First-principles data

transition-state theory on optB88-vdW//r2SCAN+rVV10 (no better than guessing on published processes) predicts that the initial uptake of triethylaluminium with no inhibitor on clean molybdenum (110) versus OH-terminated amorphous SiO2 (4.1 OH/nm²) (precursor supplied at 10 Pa) (remark: r2SCAN+rVV10 missed its lab check on sticking probabilities; first steps on ideal surfaces, not a film's selectivity; one patch of a glass that a learned potential made; the slab has a lower form; this approach missed its lab check on selectivity; uptake on Mo(110) may be too high) has a log10 of the uptake selectivity for Mo(110) over SiO2 (ratio of rates) at 150 °C of 0.0, a log10 of the uptake selectivity for Mo(110) over SiO2 (ratio of rates) at 250 °C of 0.0 and a log10 of the uptake selectivity for Mo(110) over SiO2 (ratio of rates) at 350 °C of 0.0.